First-principles data

Calculations on a Ga atom (bonded to 5 O; to 6 O without the defect; 2.27 Å from the defect) at an O vacancy (charge +2; the missing O was bonded to 2 In and 2 Ga; nearest metals Ga at 2.0 Å, Ga at 2.3 Å, In at 2.5 Å, In at 2.5 Å and Ga at 3.0 Å) in melt-quenched amorphous InGaZnO4 (quench rate 3 K/ps) with HSE06 on r2SCAN geometries (remark: such values missed their lab check; a learned potential made the glass) yield a ⁷¹Ga C_Q of 13.7 MHz.